Calculated properties

* Mo monomer on Ag(110): transition-state theory on RPBE with r2SCAN+rVV10's prefactor (remark: the same calculation in r2SCAN+rVV10 missed its lab check on barriers; the adatom is metastable, as it's lower once it enters or rearranges the surface; the prefactor is assumed, and may be tenfold off) adatom-surface atom exchange rate per path at 25 °C 1.6e+10 s⁻¹, adatom-surface atom exchange rate per path at 100 °C 4.7e+10 s⁻¹, adatom-surface atom exchange rate per path at 250 °C 1.6e+11 s⁻¹
* HCl on the monoclinic HfO2(-111) facet, hydroxylated with 2.3 terminal and 2.3 bridging OH per nm² and carrying 2.3 H2O per nm², molecularly adsorbed at 0.76 per nm²: r2SCAN+rVV10 (remark: at best metastable, as a reacted form is lower in r2SCAN+rVV10) surface preparation energy (distortion to the adsorption geometry) 0.20 eV, molecular deformation energy on adsorption 0.06 eV, interaction energy between the deformed adsorbate and the deformed surface -0.72 eV, non-local van der Waals contribution to the adsorption energy -0.14 eV, adsorption ΔZPE 0.05 eV, ω_max of the adsorbate (harmonic) 2149 cm^-1
* reaction Mo(N(CH3)2)* + H* → Mo* + HN(CH3)2* on Mo(110): r2SCAN+rVV10//rev-vdW-DF2 (remark: the same calculation in rev-vdW-DF2 missed its lab check; the saddle is only one stage's, and another may be higher; DFT didn't follow the whole path) activation barrier from reactants adsorbed at infinite separation 1.32 eV
* polar orthorhombic ZrO2 (space group 29) with cation-site Sc at 6.25% and compensating O vacancies on 1.56% of the O sublattice, (001) film, +2% biaxial strain, Zr30Sc2O63 SQS cell, homogeneous polarization switching via Pbcm with O crossing the cation planes: DFT (LDA) (remark: the same calculation in r2SCAN+rVV10 missed its lab check; real films switch at far lower fields) homogeneous-switching coercive field from the path's steepest slope, forward 14.5 MV/cm, backward-switching intrinsic Ec, from the steepest gradient of the energy–polarization path 14.3 MV/cm
* the gas-phase reaction SiCl4(CO) → SiCl4 + CO: PBE0-D3(BJ) (remark: a ligand is only loosely held) R(Si-C_LG) in the reactant, LG = leaving group 3.889 angstrom, total WMBO to the leaving ligand 0.00, Bader charge of the leaving ligand in the reactant 0.00 e, electronic dissociation energy to unrelaxed fragments 6 kJ/mol
* 3R-MoS2 in R3m, Ru on Mo's site: r2SCAN+rVV10 (remark: the spin is unsure) N_unpaired (q = +2) 0.0, N_unpaired (q = +1) 1, on-site magnetic moment of Ru in the +1 charge state, integrated over the PAW sphere 0.31 μ_B
* hydrogen transfer from adsorbed CH2NH to the Si-terminated (10-11) surface of hexagonal MoSi2 to form adsorbed CH2N: r2SCAN+rVV10//rev-vdW-DF2 (remark: not checked against measurements) reaction energy at infinite separation of the adsorbed species 0.12 eV
* F-doped In2O3 (Ia-3, 4.17% of O sites substituted, 1.9×10²¹ cm⁻³), periodic neutral impurities, r2SCAN lattice of the undoped host, spin-orbit coupling neglected: DFT (r2SCAN) (remark: not checked against measurements) Fermi level relative to the conduction band minimum 1.688 eV
* reaction dmbd* → CH3C(CH2)C(CH2)CH2* + H* on Ru/Si-terminated CsCl-type RuSi(110), dmbd: 2,3-dimethylbutadiene: harmonic transition-state theory on rev-vdW-DF2 (remark: this method missed its lab check on barriers) decadic logarithm of the forward rate coefficient in s⁻¹ at 200 °C 5.4, decadic logarithm of the forward rate coefficient in s⁻¹ at 300 °C 6.7, decadic logarithm of the forward rate coefficient in s⁻¹ at 400 °C 7.7, log10 of the reverse rate coefficient in s⁻¹ per surface site at 300 °C, for unit coverages of the reacting species 10.9, log10 of the reactive sticking probability at 300 °C -0.1
* the gas-phase reaction Zr(SiH3)(NMe2)3 → Zr(SiH3)(NMe2)2 + NMe2: PBE0-D3(BJ) R(Zr-N_LG) in the reactant, LG = leaving group 2.023 angstrom, total WMBO to the leaving ligand 1.04, relaxed force constant of the bond that breaks 302 N/m, Bader charge of the leaving ligand in the reactant -0.55 e, electronic dissociation energy to unrelaxed fragments 414 kJ/mol
* aqueous-phase [Ru(C2H4NO2)(H2O)4]+, octahedral, singlet, ligand bound by 1 amine N and 1 carboxyl O; ligand, in any protonation state: glycinate: ωB97M-V/SMD//B3LYP-D4 with no outer waters WBI of the Ru–O bond to the ligand's carboxyl group 0.37, ligand amine N–Ru Wiberg bond order 0.44, lowest Wiberg index between ruthenium and an aqua ligand 0.23, Ru–H₂O Wiberg bond order (highest value) 0.28
* ZrSiO4 (zirconium silicate) in I41/amd, N-on-O substitution, global-minimum configuration found for each charge state: hybrid DFT (HSE06) (remark: not checked against measurements) defect relaxation volume in charge state -1 at EF = E_VBM 3.4 Å^3, defect relaxation volume in charge state -1 at EF = E_CBM -1.0 Å^3, dΔE_f/dε for (001) in-plane biaxial strain (positive in tension), q = -1, εF = 0 at the VBM -46 meV/%, rate of change of the formation energy with uniaxial-stress tensile strain along [100], q = -1, Fermi energy at the valence band edge, lowest value over orientations -23 meV/%, max. dE_f/dε over orientations (uniaxial stress ∥ [100], tensile ε > 0, q = -1, EF = E_VBM) -21 meV/%
* diamond cubic Si in Fd-3m, Zn on Si's site next to interstitial F, charge +1, spin 1, about Cs symmetry, nucleus: Zn with 1 F at 2.09 Å and 3 Si at 2.42 to 2.44 Å, part of the defect, 2.44 Å from the atom with the most spin: DD-PBE0 on HSE06 geometries (remark: the ground state is unsure; not fully relaxed; sensitive to the k-mesh) ⁶⁷Zn electric quadrupole coupling e²qQ/h 29.6 MHz, site spin magnetisation (Voronoi-cell integration) 0.200 electrons
* aqueous cleavage of the Si-N bond of Si(NH2)3-N(SiH3)2 (a cluster model of silicon nitride) by HO2⁻ (keeping its O-O bond), microsolvated by 3 extra waters, 1 mol/L etchant, associative route: ωB97M-V/SMD//B3LYP-D4 (remark: this method missed its lab check; the change with temperature is unreliable; ωB97M-V's Si-N barriers are far below those from measured etch rates) Gibbs energy of activation at 80 °C taken as the largest increase from the reactants or any preceding minimum 84.6 kJ/mol, log10 of the Eyring rate constant per bond (s⁻¹) at 80 °C and 1 M etchant 0.3
* bare Cu(111) substrate, ordered monolayer of the carboxylic acid C13H10O2 (R-COOH → RCOO* + ½ H2, R = biphenyl-4-yl), areal density 4.55 nm⁻², 2-molecule supercell: optB88-vdW on rev-vdW-DF2 geometries (remark: this kind of calculation missed its lab check; such changes were mostly too negative; noisy by about 0.05 eV) work function shift relative to the uncoated surface -1.31 eV
* reaction dmbd* + O* → CH3C(CH)C(CH2)CH3* + OH* on Ru(10-15), dmbd: 2,3-dimethylbutadiene: harmonic transition-state theory on r2SCAN+rVV10//rev-vdW-DF2 (remark: the same calculation in rev-vdW-DF2 missed its lab check on barriers) base-10 logarithm of the per-site forward rate constant in s⁻¹ at 200 °C and unit coverages -5.2, base-10 logarithm of the per-site forward rate constant in s⁻¹ at 300 °C and unit coverages -2.1, base-10 logarithm of the per-site forward rate constant in s⁻¹ at 400 °C and unit coverages 0.1, log10 of the reverse rate coefficient in s⁻¹ per surface site at 300 °C, for unit coverages of the reacting species 1.3